According to DD-PBE0 on HSE06 geometries, substitutional tellurium on the phosphorus site neighboring a missing gallium atom in gallium monophosphide (charge +1, spin 3/2, about C3v symmetry, nucleus: P with 4 Ga at 2.36 Å, 3.79 Å from the atom with the most spin, mean of 6 alike) (remark: the ground state is unsure; the isotropic part lacks core polarization) has an isotropic component of the phosphorus-31 hyperfine tensor of 9.03 MHz and a dipolar ³¹P hyperfine coupling T (A∥ = A$_{iso}$ + 2T) of 6.63 MHz.